{"compound": "amorphous indium gallium zinc oxide with an atomic ratio of In:Ga:Zn = 1:3:2", "system": "O atom (bonded to 1 Ga and 3 Zn; 3.16 Å from the defect) at an O vacancy (charge +2; the missing O was bonded to 1 In, 1 Ga and 1 Zn; nearest metals Zn at 2.4 Å, In at 2.5 Å, Ga at 2.8 Å, Zn at 3.1 Å and Zn at 3.3 Å)", "method": "HSE06 on r²SCAN geometries", "remark": "such values missed their lab check; a learned potential made the glass", "¹⁷O C_Q [MHz]": 2.86}
{"compound": "amorphous indium-gallium oxide (2:1 In:Ga)", "system": "O atom (bonded to 1 In and 2 Ga at 1.87 to 2.17 Å), undefected host, quenched structure no. 2", "method": "HSE06 on r²SCAN geometries", "remark": "such values missed their lab check; a learned potential made the glass; the sign means little, as η is near 1", "¹⁷O C_Q [MHz]": -4.70}
{"compound": "amorphous InGaZnO4 (a-InGaZnO4)", "system": "O atom (bonded to 1 In, 2 Ga and 1 Zn; 2.93 Å from the defect) at an O vacancy holding two H (charge +2; as one H on metal and a hydroxyl; the missing O was bonded to 2 Ga and 1 Zn; nearest metals Ga at 1.8 Å, Ga at 1.9 Å, Zn at 2.5 Å, Zn at 3.9 Å and Ga at 3.9 Å)", "method": "DFT (r2SCAN)", "remark": "such values missed their lab check; a learned potential made the glass", "¹⁷O C_Q [MHz]": 3.11, "electric-field-gradient (EFG) asymmetry η": 0.69}
{"compound": "amorphous indium gallium zinc oxide with an atomic ratio of In:Ga:Zn = 1:1:4", "system": "O atom (neighbours Ga at 1.87 Å (which has 4 O), Zn at 2.02 Å (4 O), Zn at 2.08 Å (4 O), Zn at 2.31 Å (4 O); 2.75 Å from the defect) at an O vacancy holding one H (charge +1; as H on metal; the missing O was bonded to 2 Ga and 1 Zn; nearest metals Zn at 1.9 Å, Ga at 1.9 Å, Ga at 1.9 Å, Ga at 3.2 Å and Ga at 3.4 Å)", "method": "LAK on r²SCAN geometries", "remark": "such values missed their lab check; a learned potential made the glass", "¹⁷O C_Q [MHz]": -3.32, "electric-field-gradient (EFG) asymmetry η": 0.61}
{"compound": "amorphous indium gallium zinc oxide with an atomic ratio of In:Ga:Zn = 1:2:1", "system": "O atom (bonded to 3 In and 1 Zn; 2.86 Å from the defect) at interstitial H (charge -1; as H on metal; nearest metals Zn at 1.6 Å, In at 1.9 Å, Ga at 2.8 Å, In at 2.9 Å and In at 2.9 Å)", "method": "DFT (r2SCAN)", "remark": "such values missed their lab check; a learned potential made the glass; usually not the lowest form at this charge", "¹⁷O C_Q [MHz]": -2.94, "electric-field-gradient (EFG) asymmetry η": 0.54}
{"compound": "amorphous indium-gallium oxide (3:1 In:Ga)", "system": "O atom (bonded to 4 In; 3.97 Å from the defect) at interstitial H (charge -1; as H on metal; nearest metals Ga at 1.5 Å, In at 2.3 Å, In at 2.5 Å, In at 3.3 Å and Ga at 3.4 Å)", "method": "HSE06 on r²SCAN geometries", "remark": "such values missed their lab check; a learned potential made the glass; usually not the lowest form at this charge; includes a lasting rearrangement of the glass", "¹⁷O C_Q [MHz]": -1.58}
{"compound": "amorphous In-Ga-Zn oxide (In:Ga:Zn = 2:3:1)", "system": "O atom (bonded to 1 In and 2 Ga; 2.70 Å from the defect) at an O vacancy holding one H (charge +1; as H on metal; the missing O was bonded to 2 In and 1 Ga; nearest metals Ga at 1.7 Å, In at 2.1 Å, In at 3.3 Å, In at 3.5 Å and Ga at 3.6 Å)", "method": "DFT (r2SCAN)", "remark": "such values missed their lab check; a learned potential made the glass", "¹⁷O C_Q [MHz]": 3.06, "electric-field-gradient (EFG) asymmetry η": 0.54}
{"compound": "amorphous Ga2O3 (a-Ga2O3)", "system": "O atom (bonded to 3 Ga at 1.86 to 1.93 Å), undefected host, quenched structure no. 1", "method": "LAK on r²SCAN geometries", "remark": "such values missed their lab check; a learned potential made the glass", "¹⁷O C_Q [MHz]": 5.72}
{"compound": "amorphous indium gallium zinc oxide with an atomic ratio of In:Ga:Zn = 2:1:3", "system": "O atom (bonded to 1 In, 1 Ga and 2 Zn; 3.66 Å from the defect) at an O vacancy holding two H (charge 0; as two H on metals; the missing O was bonded to 1 In, 1 Ga and 2 Zn; nearest metals Ga at 1.9 Å, Zn at 2.1 Å, Zn at 2.1 Å, In at 2.4 Å and Zn at 3.3 Å)", "method": "DFT (r2SCAN)", "remark": "such values missed their lab check; a learned potential made the glass; the sign means little, as η is near 1", "¹⁷O C_Q [MHz]": -2.12, "electric-field-gradient (EFG) asymmetry η": 0.96}
{"compound": "amorphous indium gallium zinc oxide with an atomic ratio of In:Ga:Zn = 2:1:1", "system": "O atom (bonded to 1 In, 1 Ga and 1 Zn; 2.71 Å from the defect) at an O vacancy holding one H (charge +1; as H on metal; the missing O was bonded to 2 Ga and 1 Zn; nearest metals Ga at 1.8 Å, Zn at 1.9 Å, Ga at 2.6 Å, Ga at 2.7 Å and Ga at 3.7 Å)", "method": "LAK on r²SCAN geometries", "remark": "such values missed their lab check; a learned potential made the glass", "¹⁷O C_Q [MHz]": 4.69}
{"compound": "amorphous gallium-zinc oxide (1:1 Ga:Zn)", "system": "O atom (bonded to 1 Ga and 3 Zn at 1.82 to 2.05 Å), undefected host, quenched structure no. 1", "method": "LAK on r²SCAN geometries", "remark": "such values missed their lab check; a learned potential made the glass", "¹⁷O C_Q [MHz]": -2.52}
{"compound": "amorphous indium gallium zinc oxide with an atomic ratio of In:Ga:Zn = 3:1:1", "system": "O atom (bonded to 2 In and 2 Zn at 1.90 to 2.38 Å), undefected host, quenched structure no. 1", "method": "LAK on r²SCAN geometries", "remark": "such values missed their lab check; a learned potential made the glass", "¹⁷O C_Q [MHz]": 2.22}
{"compound": "amorphous indium-zinc oxide (1:1 In:Zn)", "system": "O atom (neighbours In at 2.09 Å (which has 5 O), In at 2.19 Å (6 O), In at 2.28 Å (6 O), In at 2.34 Å (5 O); 2.37 Å from the defect) at an O vacancy (charge +2; the missing O was bonded to 3 In and 1 Zn; nearest metals Zn at 2.1 Å, In at 2.2 Å, In at 2.5 Å, In at 2.7 Å and Zn at 3.4 Å)", "method": "HSE06 on r²SCAN geometries", "remark": "such values missed their lab check; a learned potential made the glass", "¹⁷O C_Q [MHz]": -3.49, "electric-field-gradient (EFG) asymmetry η": 0.52}
{"compound": "amorphous indium-gallium oxide (1:5 In:Ga)", "system": "O atom (bonded to 1 In and 2 Ga; 2.48 Å from the defect) at an O vacancy holding two H (charge 0; as two H on metals; the missing O was bonded to 3 Ga; nearest metals Ga at 2.0 Å, Ga at 2.0 Å, Ga at 2.5 Å, Ga at 3.2 Å and Ga at 3.6 Å)", "method": "HSE06 on r²SCAN geometries", "remark": "such values missed their lab check; a learned potential made the glass", "¹⁷O C_Q [MHz]": 4.21}
{"compound": "amorphous indium-zinc oxide (1:3 In:Zn)", "system": "O atom (neighbours In at 2.13 Å (which has 6 O), In at 2.15 Å (6 O), In at 2.16 Å (6 O), Zn at 2.28 Å (3 O); 3.62 Å from the defect) at an O vacancy (charge 0; the missing O was bonded to 1 In and 3 Zn; nearest metals Zn at 1.7 Å, Zn at 1.9 Å, In at 2.2 Å, Zn at 2.4 Å and Zn at 3.1 Å)", "method": "DFT (r2SCAN)", "remark": "such values missed their lab check; a learned potential made the glass; it may ionize in a larger cell", "¹⁷O C_Q [MHz]": 3.47, "electric-field-gradient (EFG) asymmetry η": 0.39}
{"compound": "amorphous indium gallium zinc oxide with an atomic ratio of In:Ga:Zn = 3:2:1", "system": "O atom (bonded to 2 In and 1 Ga at 1.83 to 2.17 Å), undefected host, quenched structure no. 1", "method": "DFT (r2SCAN)", "remark": "such values missed their lab check; a learned potential made the glass", "¹⁷O C_Q [MHz]": 4.99, "electric-field-gradient (EFG) asymmetry η": 0.23}
{"compound": "amorphous In-Ga-Zn oxide (In:Ga:Zn = 3:1:2)", "system": "O atom (bonded to 3 In and 1 Zn; 3.01 Å from the defect) at an O vacancy holding two H (charge +2; as one H on metal and a hydroxyl; the missing O was bonded to 2 In and 1 Ga; nearest metals In at 2.1 Å, In at 2.4 Å, Ga at 2.4 Å, Ga at 3.2 Å and Zn at 3.5 Å)", "method": "LAK on r²SCAN geometries", "remark": "such values missed their lab check; a learned potential made the glass", "¹⁷O C_Q [MHz]": -2.41}
{"compound": "amorphous indium gallium zinc oxide with an atomic ratio of In:Ga:Zn = 2:2:1", "system": "O atom (bonded to 1 In and 2 Ga at 1.85 to 2.11 Å), undefected host, quenched structure no. 7", "method": "LAK on r²SCAN geometries", "remark": "such values missed their lab check; a learned potential made the glass", "¹⁷O C_Q [MHz]": 4.20}
{"compound": "amorphous indium gallium zinc oxide with an atomic ratio of In:Ga:Zn = 5:1:3", "system": "O atom (bonded to 2 In and 2 Zn; to 3 In and 2 Zn without the defect; 2.65 Å from the defect) at an O vacancy (charge 0; the missing O was bonded to 3 In; nearest metals In at 2.0 Å, Zn at 2.2 Å, In at 2.4 Å, In at 2.5 Å and In at 2.9 Å)", "method": "HSE06 on r²SCAN geometries", "remark": "such values missed their lab check; a learned potential made the glass; the structure isn't a minimum in HSE06; it may ionize in a larger cell; the sign means little, as η is near 1", "¹⁷O C_Q [MHz]": 1.58}
{"compound": "amorphous indium gallium zinc oxide with an atomic ratio of In:Ga:Zn = 4:2:3", "system": "O atom (bonded to 3 In and 1 Zn at 2.07 to 2.20 Å), undefected host, quenched structure no. 1", "method": "DFT (r2SCAN)", "remark": "such values missed their lab check; a learned potential made the glass", "¹⁷O C_Q [MHz]": -1.84, "electric-field-gradient (EFG) asymmetry η": 0.28}
{"compound": "amorphous indium-gallium oxide (1:1 In:Ga)", "system": "O atom (bonded to 2 In and 2 Ga; 3.01 Å from the defect) at an O vacancy holding one H (charge -1; as H on metal; the missing O was bonded to 1 In and 2 Ga; nearest metals Ga at 1.9 Å, Ga at 2.0 Å, In at 2.2 Å, In at 3.1 Å and Ga at 3.2 Å)", "method": "HSE06 on r²SCAN geometries", "remark": "such values missed their lab check; a learned potential made the glass; it may ionize in a larger cell; metals trap two of the electrons, and in HSE06 such forms are almost never as stable as charge +1", "¹⁷O C_Q [MHz]": 3.34}
{"compound": "amorphous In2O3 (a-In2O3)", "system": "O atom (bonded to 4 In; 2.99 Å from the defect) at interstitial H (charge -1; as H on metal; nearest metals In at 1.9 Å, In at 1.9 Å, In at 2.6 Å, In at 2.6 Å and In at 3.8 Å)", "method": "LAK on r²SCAN geometries", "remark": "such values missed their lab check; a learned potential made the glass; usually not the lowest form at this charge", "¹⁷O C_Q [MHz]": -1.89}
{"compound": "amorphous indium gallium zinc oxide with an atomic ratio of In:Ga:Zn = 1:3:6", "system": "O atom (bonded to 1 Ga and 3 Zn; 3.47 Å from the defect) at an O vacancy holding one H (charge +1; as H on metal; the missing O was bonded to 1 In, 1 Ga and 2 Zn; nearest metals Ga at 1.9 Å, Zn at 2.0 Å, Zn at 2.4 Å, In at 2.8 Å and Zn at 3.6 Å)", "method": "HSE06 on r²SCAN geometries", "remark": "such values missed their lab check; a learned potential made the glass", "¹⁷O C_Q [MHz]": 3.31}
{"compound": "amorphous indium gallium zinc oxide with an atomic ratio of In:Ga:Zn = 1:1:2", "system": "O atom (bonded to 1 In, 1 Ga and 1 Zn; 3.74 Å from the defect) at interstitial H (charge -1; as a hydroxyl; nearest metals Ga at 2.3 Å, Zn at 2.4 Å, Zn at 2.5 Å, Ga at 2.6 Å and In at 2.8 Å)", "method": "HSE06 on r²SCAN geometries", "remark": "such values missed their lab check; a learned potential made the glass; metals trap two of the electrons, and in HSE06 such forms are almost never as stable as charge +1; includes a lasting rearrangement of the glass", "¹⁷O C_Q [MHz]": 6.01}
{"compound": "amorphous indium-gallium oxide (1:2 In:Ga)", "system": "O atom (bonded to 2 In and 1 Ga; 2.34 Å from the defect) at interstitial H (charge -1; as a hydroxyl; nearest metals In at 2.4 Å, In at 2.7 Å, In at 2.7 Å, In at 2.8 Å and In at 3.0 Å)", "method": "HSE06 on r²SCAN geometries", "remark": "such values missed their lab check; a learned potential made the glass; it may ionize in a larger cell; metals trap two of the electrons, and in HSE06 such forms are almost never as stable as charge +1; includes a lasting rearrangement of the glass", "¹⁷O C_Q [MHz]": 6.55}
{"compound": "amorphous indium-zinc oxide (5:1 In:Zn)", "system": "O atom (bonded to 4 In at 2.14 to 2.28 Å), undefected host, quenched structure no. 2", "method": "DFT (r2SCAN)", "remark": "such values missed their lab check; a learned potential made the glass", "¹⁷O C_Q [MHz]": -2.82, "electric-field-gradient (EFG) asymmetry η": 0.41}
{"compound": "amorphous indium gallium zinc oxide with an atomic ratio of In:Ga:Zn = 4:1:1", "system": "O atom (bonded to 2 In and 1 Ga at 1.85 to 2.19 Å), undefected host, quenched structure no. 2", "method": "r²SCAN with semicore states", "remark": "such values missed their lab check; a learned potential made the glass", "¹⁷O C_Q [MHz]": 4.50}
{"compound": "amorphous indium-zinc oxide (1:2 In:Zn)", "system": "O atom (bonded to 4 Zn at 1.91 to 2.13 Å), undefected host, quenched structure no. 2", "method": "LAK on r²SCAN geometries", "remark": "such values missed their lab check; a learned potential made the glass", "¹⁷O C_Q [MHz]": 3.20}